crystal & symmetry & functional & DOS at E_F with SOC [per eV per atom] \\
\hline
intermetallic PrPt₄In & F4̄3m, No. 216 & r²SCAN & 0.48 \\
V6W5Ge & Immm & r²SCAN & 0.60 \\